{"formula": "Ti3C2Si", "sg": "P63/mmc", "case": "Cr substituting for Ti (3-fold site), 1 in 24", "xc": "r2SCAN", "substitutional energy [eV]": 1.99}
{"formula": "IrB", "sg": "P-6m2", "case": "Cl substituting for B, 1 in 18", "xc": "r2SCAN", "substitutional energy [eV]": 3.63}
{"formula": "Cs2HfBrI5", "sg": "I4mm", "case": "Te substituting for Br, 1 in 4", "xc": "PBEsol", "substitutional energy [eV]": 2.78}
{"formula": "Ba5Ta4O15", "sg": "P-3m1", "case": "Re substituting for Ta (3-fold site), 1 in 4", "xc": "PBEsol", "substitutional energy [eV]": 5.39}
{"formula": "trigonal WMoCuAl9", "sg": "P312, No. 149", "case": "point defect Sn_Al (site 4 of 4), sublattice concentration 1/27", "xc": "r2SCAN", "substitutional energy [eV]": 1.05}
{"formula": "Ca4Ni", "sg": "R-3m", "case": "Co substituting for Ni, 1 in 7", "xc": "HSE06", "substitutional energy [eV]": 1.68}
{"formula": "tetragonal silver(II) sulfate", "sg": "I-4, No. 82", "case": "point defect N_O, sublattice concentration 1/16", "xc": "vdW-DF2", "remark": "doubtful: it includes the strain energy of another functional's geometry", "substitutional energy [eV]": 4.05}
{"formula": "ScTiMn4", "sg": "F-43m", "case": "Hf substituting for Sc, 1 in 4", "xc": "r2SCAN", "remark": "doubtful", "substitutional energy [eV]": -0.57}